| crystal | symmetry | system | method | remark | result |
|---|---|---|---|---|---|
| bare (110)-oriented surface of rutile-structured SnO2 | - | surface Sn atom (bonded to 5 O, and to O of the adsorbate; 1.5 Å below the adsorbate-free surface's top heavy atom; one of 2 alike) beside reacted acetic acid (split into C2H3O2 (on Sn) and H (on O)), at a coverage of 0.78/nm² | HSE06 ΔSCF on r2SCAN+rVV10 geometries | its lab check passed, but had no case like this; other products may be lower | core-level Sn 3d5/2 binding-energy shift (relative to the substrate's own line) 0.32 eV |
| N-on-O substitutional defect near the amorphous Al2O3/amorphous InGaZn4O7 heterointerface | - | d_int = 6.4 Å (in a-InGaZn4O7, from interface #1) | HSE06 | one site in one model; shallow levels aren't counted; a nearby site is lower; a lower state of another sort isn't counted; includes a wider rearrangement of the stack; a more oxidized form may be more stable | stable charge with the Fermi level at the VBM of amorphous InGaZn4O7 5 e |
| ordered Mg0.25Zn0.75Se | P-43m, #215 | chromium replacing magnesium, alloy with ordered site occupancies | DD-RSH-CAM | this method missed its lab check on levels | emission width at 300 K (electron capture at charge +1) 0.37 eV |
| cubic Rh (rhodium) | No. 225 | substitutional-interstitial Cl-O pair (Cl on the Rh site), cell with 108 lattice sites, defect–defect distance 4.24 Å, 1 bridging host atom, O 4-fold coordinated to Rh | PBEsol on rescaled r2SCAN geometries | not checked against measurements; the interaction reaches far, so further shells and periodic images may matter | binding energy (positive if they attract) 0.151 eV |
| non-crystalline Ga-Zn oxide of metal composition Ga:Zn = 1:1 | - | Zn atom (with a share of the trapped electrons; neighbours O at 1.95, 2.09 and 2.14 Å; H at 2.18 Å; nearest metal Ga at 2.47 Å; 2.08 Å from the defect) at an O vacancy holding one H (charge -1; as H on metal; the missing O was bonded to 2 Ga and 1 Zn; nearest metals Ga at 1.9 Å, Zn at 2.1 Å, Ga at 2.6 Å, Zn at 3.0 Å and Zn at 3.1 Å) | r²SCAN | such values missed their lab check; a learned potential made the glass; metals trap two of the electrons | quadrupole coupling C_Q of ⁶⁷Zn 38.7 MHz; field-gradient asymmetry η 0.66 |
| ordered ZnSe0.25S0.75 | P-43m, #215 | calcium replacing zinc, ordered alloy, elemental reference states for all atomic chemical potentials | rev-vdW-DF2 with HSE06 band edges | not checked against measurements | formation energy with Fermi level in mid gap -1.50 eV; most stable charge with Fermi level in mid gap 0.00 e |
| 4H-SiC(0001), with one OH on each top Si atom | - | intact adsorbed Zr(NMe2)4, coverage 1.02 per nm² | r2SCAN on r2SCAN+rVV10 geometries | an idealized termination; at best metastable, as a reacted form is lower | shift of the vacuum level by the adsorbate (relative to the adsorbate-free surface) -0.46 eV |
| WSi2 | I4/mmm, #139 | osmium replacing tungsten | r²SCAN | not checked against measurements; may not be converged with the cell's size | solution energy (against bulk Os and bulk W) 0.74 eV |
| monoclinic ZrO2 | - | gallium replacing zirconium complexed with nitrogen replacing oxygen, charge +3, spin 1/2, on the O site with 3 Zr at a mean 2.09 Å, about C1 symmetry, nucleus: Zr with 7 O at 2.07 to 2.31 Å, 3.26 Å from the atom with the most spin | HSE06 | the isotropic part is numerically unsure by about 3 MHz; the isotropic part lacks core polarization | isotropic ⁹¹Zr hyperfine coupling a -17.4 MHz |
| SiO2 on the {0001} faces of 4H-SiC (structural model 3) | - | C atom (bonded to 1 P at 1.81 Å and 3 Si at 1.89 to 2.03 Å; bonded to the added P; 1.3 Å into the 4H-SiC from the interface at the Si face (0001) of 4H-SiC) at a Si dangling bond (backed by three C) with P in place of the Si (charge +1; spin moment 1 μB; 0.8 Å into the 4H-SiC from the interface at the Si face (0001) of 4H-SiC) in a stack | HSE06 ΔSCF | atoms' shifts narrowly missed their lab check; one small model of the interface; the mean of any spin-split line | core-level C 1s binding-energy shift (relative to the mean line inside the 4H-SiC without the defect) 1.52 eV |
| bare anatase-phase TiO2 (101) substrate | - | surface O atom (bonded to 2 Ti, and to Al of the adsorbate; 0.1 Å above the adsorbate-free surface's top heavy atom) beside intact adsorbed AlMe3, at a coverage of 0.86/nm² | r2SCAN ΔSCF on r2SCAN+rVV10 geometries | its lab check passed, but had no case like this | core-level O 1s binding energy (from the vacuum level of the adsorbate-free surface, calibrated to one measured line) 535.88 eV; core-level O 1s binding-energy shift (relative to the substrate's own line) 0.30 eV; initial-state part of the O 1s shift (relative to the substrate's own line) -0.13 eV; final-state (screening) part of the O 1s shift (relative to the substrate's own line) 0.43 eV |
| ZnO (P63mc) with V on 1.39% of the Zn sites (5.9×10²⁰ cm⁻³) | - | periodic array of neutral dopants, at the undoped r2SCAN lattice, no spin-orbit coupling | r²SCAN | the same calculation in HSE06 missed its lab check | optical effective mass along c (undoped host with as many electrons in rigid bands) 0.385 m_e; optical effective mass perpendicular to c (undoped host with as many electrons in rigid bands) 0.401 m_e |
| non-crystalline In–Ga–Zn oxide with [In]:[Ga]:[Zn] = 3:2:1 | - | Zn atom (neighbours O at 1.92, 1.95, 2.03, 2.05 and 2.37 Å; nearest metal Ga at 2.88 Å), sample 8, generated by quenching, no defect introduced | HSE06 ΔSCF on r2SCAN geometries | not checked against measurements; a learned potential made the glass | core-level Zn 2p binding-energy shift (relative to its element's mean in the defect-free film) -0.12 eV |
| bare Cu(100) | - | O atom (bonded to H and C, and to Cu of the surface; donating an H bond to O) of intact adsorbed acetylacetone (enol), coverage 0.99 per nm² | RPBE ΔSCF on r2SCAN+rVV10 geometries | not checked against measurements | core-level O 1s binding-energy shift (relative to O bonded to H and C in gaseous Hacac, after adding the adsorbate-free surface's work function) -2.05 eV |
| oxygen vacancy near the HfO2/Si(001) interface | - | 6.5 Å into the amorphous HfO2 from interface 1, the upper (001) face of Si against HfO2, total charge 0, reaction: the O vacancy + H2 → 2 H on its cations | HSE06 | one path at one site in one model; the start was held apart, and is no minimum; the H2 is bound to the site; a doubtful saddle; no saddle lies above both ends; not checked against measurements | forward barrier 0.00 eV |
| Zr in place of one Ir atom 3.5 Å below the Si-terminated IrSi(011) surface | - | axes b < a < c | rev-vdW-DF2 | this method missed its lab check on pure metals; a whole plane shifted sideways, so it may depend on the slab's size | substitution energy (Zr taken from solid Zr, Ir returned to solid Ir) 0.06 eV |
| gaseous Mo(NtBu)2(NMe2) | - | name: bis(tert-butylimido)(dimethylamido)molybdenum | G0W0@ωB97X-D3(BJ)//ωB97X-D3(BJ) | not checked against measurements | binding energy of occupied level 1 (counted from the highest, with levels of like energy grouped) 7.1 eV; binding energy of occupied level 2 (counted from the highest, with levels of like energy grouped) 8.3 eV; binding energy of occupied level 3 (counted from the highest, with levels of like energy grouped) 8.6 eV; binding energy of occupied level 4 (counted from the highest, with levels of like energy grouped) 9.6 eV; binding energy of occupied level 5 (counted from the highest, with levels of like energy grouped) 9.8 eV; binding energy of occupied level 6 (counted from the highest, with levels of like energy grouped) 9.9 eV |
| ferroelectric orthorhombic HfO2 | - | silicon replacing hafnium, C1 geometry, q = -2 | HSE06 at r2SCAN's lattice | - | bond length Si-O (the shortest at the defect) 1.751 Å |
| hydroxylated α-cristobalite SiO2(101) (single silanols, 4.9 OH/nm²) | - | band of the Si-O stretch of OH bonded to Hf and Si (one mode per cell) at the reacting site after the step O-HfI3* + H2S → O-HfI2(SH)* + HI (earlier: HfI4 binds at O-H and loses I as HI), A_cell = 1.6 nm² | PBEsol | not checked against measurements; the product may have lower forms; rough, from few k-points | infrared intensity (per cell, summed over both in-plane directions) 270 km/mol |
| TaBr5* + H* → TaBr4* + HBr* on TaSi2(10-12) (Si termination, precovered with 13.8 H per nm²) | - | lateral cell area: 1.53 nm² | r2SCAN+rVV10//rev-vdW-DF2 | the same calculation in rev-vdW-DF2 missed its lab check on clean surfaces' barriers; it may split as it lands; the surface itself rearranges; the barrier may be too high, as the path starts above the reactants' lowest state; the layer rearranges into a higher form than its reference, and a lower one may exist | activation barrier from the separately adsorbed reactants 1.53 eV |
| gas-phase dissociative ionization e⁻ + HfCp(NMe2) → Hf(NMe2)⁺ + Cp + 2 e⁻ | - | - | CCSD(T)//ωB97X-D3(BJ) | not checked against measurements; spin-contaminated | thermochemical threshold energy at 0 K 10.10 eV |
| amorphous Ga-Zn oxide (Ga:Zn = 1:5) | - | O atom (bonded to 4 Zn at 1.92 to 2.01 Å), defect-free, quenched sample 3 | LAK on r2SCAN geometries | such values missed their lab check; a learned potential made the glass | quadrupole coupling C_Q of ¹⁷O 2.26 MHz |
| arsenic vacancy with F added, close to the interface between Al2O3 and Ga-terminated GaAs(001) | - | depth 1.7 Å in GaAs from interface 1, upper cation-terminated GaAs(001)/Al2O3 interface | r²SCAN | one site in one model; shallow levels aren't counted; includes a wider rearrangement of the stack; its depth differs with its charge | stable charge across the gap of GaAs 0.00 e |
| Sc at the Σ5 (210)[001] symmetric tilt grain boundary in bcc Mo | - | substitutional at Mo site, 1.13 solute atoms/nm² | r2SCAN + Landauer transport | this method missed its lab check on pure metals' clean boundaries; may not be converged | specific resistance added to the clean boundary's 0.014 fΩ m²; specific resistance 0.960 fΩ m²; mean electron reflection probability 53.8 %; Landauer conductance per area 0.5601 ×10¹⁵ S/m² |
| reactant complex of the gas-phase reaction Hf(CH3O)(MeCp)2(CH3) + HOSiH2OSiH2OH → Hf(OSiH2OSiH2OH)(CH3O)(MeCp)2 + CH4 | - | singlet; path: direct proton transfer from the second OH; second reactant: a molecular model of a pair of neighbouring silanols; surface modeled: silica | ωB97M-V//ωB97X-D3(BJ) | not checked against measurements | enthalpy at 298 K relative to the separated reactants -57.9 kJ/mol |
| amorphous-phase Ru30Al45N25 | - | quenched from the melt | r2SCAN on PBEsol geometries | its elements have begun to separate, so it may depend on the cell's size; not fully relaxed; a learned potential made the glass | rough share of the projected density of states at the Fermi level (on Ru) 92 %; rough share of the projected density of states at the Fermi level (on Al) 3 %; rough share of the projected density of states at the Fermi level (on N) 4 % |
| amorphous In-Ga oxide (In:Ga = 1:5) | - | O atom (bonded to 1 In and 2 Ga; 3.21 Å from the defect) at an O vacancy (charge +2; the missing O was bonded to 1 In and 2 Ga; nearest metals Ga at 1.7 Å, Ga at 2.3 Å, In at 2.5 Å, Ga at 3.0 Å and Ga at 3.2 Å) | HSE06 on r2SCAN geometries | such values missed their lab check; a learned potential made the glass; the sign means little, as η is near 1 | quadrupole coupling C_Q of ¹⁷O -4.78 MHz |
| underdense amorphous InGaZnO4 of density 5.24 g/cm³ | - | Zn atom (bonded to 4 O; 2.16 Å from the defect) at an O vacancy with one H 4.2 Å away (charge -1; as H on metal; the missing O was bonded to 2 In and 1 Zn; the metals nearest to the vacant site are In at 1.6 Å, In at 1.8 Å, Zn at 2.2 Å, Zn at 2.6 Å and In at 3.4 Å) | HSE06 on r2SCAN geometries | such values missed their lab check; a learned potential made the glass; metals trap two of the electrons, and in HSE06 such forms are almost never as stable as charge +1; the sign means little, as η is near 1 | quadrupole coupling C_Q of ⁶⁷Zn -20.6 MHz |
| rhombohedral YOF | R-3m, #166 | scandium replacing yttrium | HSE06 | this charge state isn't settled | distance from the Sc atom to its nearest neighbour, O (charge +4) 1.97 Å; displacement of the Sc atom from the lattice site (charge +4) 0.56 Å; distance from the Sc atom to its nearest neighbour, O (charge +3) 2.05 Å; displacement of the Sc atom from the lattice site (charge +3) 0.51 Å; distance from the Sc atom to its nearest neighbour, O (charge +2) 2.04 Å; displacement of the Sc atom from the lattice site (charge +2) 0.40 Å |
| AlN(10-10) surface terminated by one OH per top-layer Al and one H per top-layer N | - | reaction O-H* + Ti(NMe2)4 → O-Ti(NMe2)3* + HNMe2 (first ligand exchange), lateral cell area of 0.93 nm² | HSE06-D3(BJ)//r2SCAN+rVV10 | not checked against measurements; other bonds change too | reaction energy (from the separated reactants to the separated products) -1.56 eV; reaction energy (from the separated reactants to the adsorbed products, before desorption) -1.44 eV; desorption energy of the gaseous product -0.12 eV |
| formation of CH3CH(CH3)CH3* and Al* from Al(CH3CH(CH2)CH3)* and H* on the Al/Ru-terminated (110) surface of RuAl | - | - | optB88-vdW//rev-vdW-DF2 | the same calculation in rev-vdW-DF2 missed its lab check | activation barrier from the separately adsorbed reactants 1.74 eV |
| zinc blende CdTe | - | mercury replacing cadmium, charge 0, atom: Cd with 4 Te at 2.84 Å, 4.6 Å from the defect | r²SCAN | - | Bader charge of Cd (ground state) 0.59 e; change in the Bader charge of Cd (from the perfect crystal) -0.01 e |